First-principles data

SCAN+rVV10 run on RbLi₂AsBr₆ [R3̄, #148] finished: hole mass (harmonic mean over directions) = 2.283 m_e
PET-OMAD-S (machine-learned potential) run on Sn₂GeSiO₈ [Cmm2, #35] finished: bulk modulus = 213 GPa